First-principles data

DFT-HSE06 run on Zn-doped wurtzite BeO with Zn on 16.7% of cation sites, zero pressure, one Be₄₀Zn₈O₄₈ SQS, single-domain state (remark: not checked against measurements) finished: d33 = 1.4 pm/V, d31 = -0.8 pm/V, d15 = -1.0 pm/V, thin-film piezoelectric coefficient d33,f along c, substrate-clamped = 1.03 pm/V
DFT-HSE06 run on O vacancy near the amorphous Al₂O₃/β-Ga₂O₃(2̄01) interface, 0.7 Å from interface 2 in a-Al₂O₃, coordinated by 2 Al and 2 Ga (remark: one site in one model; this method missed its lab check) finished: isotropic Ga-69 hyperfine coupling constant of the atom with the largest spin density, charge state +1 = 1232.5 MHz
HSE06 (partly with r²SCAN force constants) + T-matrix and Boltzmann transport run on 3C-carborundum, point defect Gd(C), defect charge +3, Gd in a relaxed off-site position, scattering by free carriers excluded (remark: the same calculation in r2SCAN missed its lab check on dopants that give free carriers; the defect's scattering is probably a little low; may not be converged in the phonon mesh; from a small supercell, whose images affect the defect strongly) finished: n_defect for a 10% reduction in κL at room temperature = 7e+17 cm⁻³, n_defect for a 50% reduction in κL at room temperature = 1.4e+19 cm⁻³
PBE0-D3(BJ)//ωB97X-D3(BJ) run on gas-phase ion-pair formation e⁻ + InH(OMe)2 → In(OMe)2⁺ + H⁻ + e⁻ (remark: not checked against measurements) finished: Eth (thermochemical, 0 K) = 9.57 eV
LAK on r²SCAN geometries run on amorphous InGaZnO4 of low density (5.53 g/cm³), In atom (bonded to 6 O; 3.09 Å from the defect) at interstitial H (charge -1; as a hydroxyl; nearest metals Zn at 2.6 Å, In at 2.8 Å, Ga at 2.9 Å, Ga at 2.9 Å and In at 3.1 Å) (remark: such values missed their lab check, which had only other elements; a learned potential made the glass; it may ionize in a larger cell; metals trap two of the electrons, and in HSE06 such forms are almost never as stable as charge +1) finished: quadrupole coupling constant C_Q of ¹¹⁵In = -147 MHz
a mean-field microkinetic model on optB88-vdW//rev-vdW-DF2 (worse than guessing on published processes) run on thermal-mode ALD of IrAl, step 1 IrF₆, step 2 AlH(CH₃)₂, on the IrAl(110) growth surface with both Al and Ir in the terminating layer, doses: 10 Pa for 2 s then 100 Pa for 10 s, with 5 s purges (remark: this model missed its lab check; some by-products' volatility is assumed; saturation is unsure, as dense layers rebuild the surface; no growth of IrAl, with solid AlF3 favoured; that may be false, as this functional puts deposition too far uphill; the co-reactant alone keeps depositing its own metal; a gap in growth may be false, as a full layer can jam in the model) finished: net Al growth per cycle at 300 °C = 0.00 atoms/nm², net Ir growth per cycle at 300 °C = 0.00 atoms/nm²
r²SCAN-D4/SMD//B3LYP-D4 with no outer waters run on the aqueous conversion of [Hg(C3H4N2)(H2O)5]²⁺ (distorted octahedral, singlet, ligand bound by 1 ring N, protonated at ring N) to [Hg(C3H4N2)(H2O)3]²⁺ (seesaw, singlet, ligand bound by 1 ring N, protonated at ring N), balanced by liquid water; ligand, in any protonation state: imidazole (remark: not checked against measurements) finished: standard Gibbs energy change (ΔG°, 25 °C) = 0.5 kJ/mol
r²SCAN+rVV10 run on pristine NiSi(010) in the Pnma setting with b as the smallest lattice parameter, Cl atom (in ClSi; bonded to Si) of reacted SiCl2 (split into ClSi (on Ni and Si) and Cl (on Si)), at a coverage of 0.89/nm² (remark: the thin slab distorts; the surface is metastable, as it has a lower form; other products may be lower) finished: Cl-Si bond distance = 2.07 Å, vertical distance above the highest heavy atom of the adsorbate-free surface = 3.3 Å